At the r²SCAN level, the (11-20) surface of Ba4CaTe5 (R-3m) (7.2 Å film) shows a calculated smallest direct gap of 1.317 eV.

At the r²SCAN level, a neutral Sc-on-Ir antisite in Sc2IrCu (P4/mmm) (32-atom cell) shows a mean outward shift of the defect site's first shell of neighbours of 0.121 Å and a largest shift of a host atom of 0.152 Å.

At the r²SCAN level, Cr8C7P (C2) shows a mean distance from P to its 9 nearest neighbours of 2.222 Å and a mean distance from C to its 9 nearest neighbours of 2.167 Å.

According to optB88-vdW, Hf6ZrTi2 (P6/mmm) has a density of states within about 0.2 eV of the Fermi level of 0.957 states/eV per atom.

At the GGA-PBEsol level, the (100) surface of MgAc2O4 (I4/mmm) (7.9 Å film) shows a surface energy of 1.01 J/m2.

At the OFR2 level, Mg2Zn4Se4STe (Cm) (remark: doubtful: it includes the strain energy of another functional's geometry) shows an energy of mixing from Mg2Zn4Se5Te and Mg2Zn4S5Te in the Cm structure of 3.702 meV/atom.

According to HSE, the Nb_{Ti} defect in TiGaAl (I41/amd) (1 in every 8 substituted) has a substitution energy of 0.25 eV.

According to HSE03, PtNi2Cu3(010) (Cm) (5.2-Å-thick slab) (remark: doubtful) has a work function of 4.36 eV.

At the MACE-MPA-0 (machine-learned potential) level, orthorhombic calcium zirconium oxide(001) (Pnma) (11.1-Å-thick slab) shows a surface energy of 1.03 J/m2.

According to PBEsol+SOC, the (100) surface of CeNi2P2 (I4/mmm) (3.9 Å film) has a density of states within about 0.2 eV of the Fermi level of 1.968 states/eV per atom, a largest spin moment on one atom of 0.838 μB and a largest orbital moment on one atom, in size of 0.626 μB.

At the PBE0 level, P substituting for N (next to 3 Ga and 3 Sc) in Sc3InGa2N6 (Pm) (1 in 12) shows a calculated widest gap near the Fermi level of 2.316 eV and a calculated gap between filled and empty levels of 2.316 eV.

At the HSE06+D3(BJ) level, a neutral In-on-Se antisite (site 1 of 3) in In4Se3S (Imm2) (32-atom cell, from the pure elements) (remark: doubtful: it includes the strain energy of another functional's geometry) shows a formation energy of 3.12 eV.

At the HSEsol level, CuGe2As3(010) (Cc) (11.9-Å-thick slab) shows an ionization energy of 4.76 eV.

At the SCAN+rVV10 level, the Zr_{Sr} defect in cubic strontium ferrate(IV) (25% Zr-doped) shows a density of states within about 0.4 eV of the Fermi level of 0.195 states/eV per atom, a spin polarisation near the Fermi level of 28.47 %, a net spin moment of the cell of 17.96 μB and a largest spin moment on one atom of 3.787 μB.

When undoped P (black phosphorus, Cmce) is measured, the band gap is 0.3 eV (direct). At the r2SCAN+D3(BJ) level, the Br_{P} defect in black phosphorus (Cmce) (1 in every 24 substituted) shows a calculated widest gap near the Fermi level of 0.364 eV and a calculated gap between filled and empty levels of 0.000 eV.

According to r2SCAN+rVV10, Li substituting for Cu in Ti5CuSb2 (C2/c) (1 in 4) has a substitution energy of 1.30 eV.